{"compound": "rhombohedral hafnium nitride chloride (HfNCl)", "space_group": "R-3m", "system": "(0001) face, Cl-terminated, with Hf beneath, from the bulk band edges", "method": "HSE06", "electron affinity χ [eV]": 4.01}
{"compound": "Ca2Ge", "space_group": "Pnma", "system": "Ge vacancy", "method": "r2SCAN with HSE06 band edges", "remark": "further charges may be stable", "zero-phonon energy for electron capture at a centre of charge +2 [eV]": 0.39, "relaxation energy E_rel (electron capture, initial charge +2) [eV]": 0.18, "average phonon energy for electron capture in charge state +2 [meV]": 22, "lower limit on the Huang–Rhys factor for electron capture by a center of charge +2": 8.3, "configuration-coordinate crossing-point barrier for electron capture by the +2 charge state [eV]": 0.06}
{"compound": "monoclinic calcium metatantalate (CaTa2O6)", "space_group": "C2/m", "system": "(10-1) face, O-terminated, with O and TaO beneath", "method": "r2SCAN", "displacement of surface oxygen atoms away from the middle of the slab [angstrom]": -0.03}
{"compound": "hexagonal Mo9Se11", "space_group": "P6_3/m", "system": "isolated Au solute atom", "method": "r2SCAN", "remark": "it replaces Se", "dissolution energy at saturation [eV]": 0.71, "solute relaxation volume [Å³ per solute atom]": -5.1}
{"compound": "orthorhombic Zr2I3Br", "space_group": "Pmn2_1", "method": "HSE06", "theoretical E_g (monolayer) [eV]": 0.96}
{"compound": "orthorhombic Fe2B7", "space_group": "Pbam", "system": "(100) face, FeB3-terminated, with 2 B beneath", "method": "r2SCAN", "sphere-integrated magnetic moment of the topmost iron atoms [μ_B]": 2.12}
{"compound": "monoclinic NiPdSi2", "space_group": "P2_1/m", "system": "isolated Sr solute atom", "method": "r2SCAN", "remark": "it replaces Si; with a chemical potential of -0.09 eV for the replaced atom", "enthalpy of solution from the pure element [eV]": 1.79}
{"compound": "ZrSiO4", "space_group": "I41/amd", "system": "P on Si's site next to a vacancy of Si", "method": "HSE06", "remark": "P_Si–v_Si can rearrange into a lower defect", "defect magnetic moment μ in the q = 0 state [μ_B]": 1, "defect magnetic moment μ in the q = -3 state [μ_B]": 0}
{"compound": "triclinic Ca4HfN4", "space_group": "P-1", "system": "(2-21) face, terminated by CaN (out of Ca4HfN4), with Ca3HfN3 (out of Ca4HfN4) and Ca4HfN4 beneath, from the bulk band edges", "method": "HSE06", "electron affinity χ [eV]": 1.25}
{"compound": "trigonal copper iodide (CuI)", "space_group": "P-3m1", "system": "(10-10) face, CuI-terminated, with CuI beneath, from the bulk band edges", "experimental value": "CuI (F-43m): ionisation energy = 6 eV (photoemission threshold)", "method": "HSE06", "VBM depth below vacuum [eV]": 6.00}
{"compound": "orthorhombic yttrium trifluoride", "space_group": "Pnma", "system": "As_i diffusion, q = -1", "method": "r2SCAN", "ΔE_m for 3D migration [eV]": 1.05}
{"compound": "tetragonal SmMn2Si2", "space_group": "I4/mmm", "system": "(101) face, Sm-terminated, with Mn beneath", "method": "r2SCAN", "workfunction [eV]": 2.83}
{"compound": "triclinic TeSe", "space_group": "P1", "system": "P atom occupying a Se lattice site (P_Se), Wyckoff 1a (0.73, 0.77, 0.84), at the chemical potential limit that most favors the defect", "method": "r2SCAN+rVV10 with HSE06 band edges", "remark": "further charges may be stable", "formation energy with the Fermi level at midgap [eV]": 0.70}
{"compound": "trigonal Mg2ZnP2", "space_group": "P3m1", "system": "O atom occupying a P lattice site (O_P), defect on 1c at 2/3, 1/3, 0.13, in the growth limit where it forms most readily", "method": "r2SCAN with HSE06 band edges", "formation energy with the Fermi level at midgap [eV]": 1.16}
{"compound": "Cu2InO4", "space_group": "I41/a", "system": "(101) surface, ending in O over InO and, on the other side, ending in O over O and 3 Cu", "method": "r2SCAN", "mean surface excess energy per unit area [J/m²]": 1.38, "half the trace of the mean surface stress tensor (tensile positive) [N/m]": 1.4}
{"compound": "monoclinic Ga2Te2Se", "space_group": "Cc", "method": "r2SCAN+rVV10", "energy above the convex hull [meV/atom]": 15, "cohesion energy [eV atom⁻¹]": 3.23, "crystallographic density D_x [g/cc]": 5.33, "energy of formation including the spin-orbit interaction [eV atom⁻¹]": -0.470}